- initially bare rutile TiO2(110), after adsorbing 3.5 HBr per nm², 1.15 nm² cell: r2SCAN+rVV10 (remark: from a provisional projection; sensitive to the slab's thickness) back-bond strength as mean ICOHP before modification, Ti–O bonds that stay intact at surface Ti bonding to 1 added Br -4.71 eV, mean ICOHP of the intact Ti–O back bonds after modification, for surface Ti bonded to 1 added Br -3.95 eV
- initially bare HfO2(-111) (monoclinic phase), 5.3 O/nm² exchanged, 2 Br in for every O out, 1.31 nm² cell: r2SCAN+rVV10 (remark: a rebuilt layer, which a real surface needn't reach; from a provisional projection) bond-averaged ICOHP before surface treatment for the retained back bonds to oxygen of a raised surface hafnium atom binding 4 added Br -4.29 eV, avg. intact Hf-O back-bond ICOHP (after modification, lifted surface Hf bonded to 4 added Br) -7.50 eV
- HCl-adsorbed a-InGaZnO4 (12.0 HCl/nm², initially bare surface), 1.16 nm² cell: r2SCAN+rVV10 (remark: a rebuilt layer, which a real surface needn't reach; from a provisional projection; one patch of a glass that a learned potential made) back-bond strength as mean ICOHP before modification, In–O bonds that stay intact at surface In bonding to 1 added Cl -3.81 eV, mean ICOHP of the intact In–O back bonds after modification, for surface In bonded to 1 added Cl -3.99 eV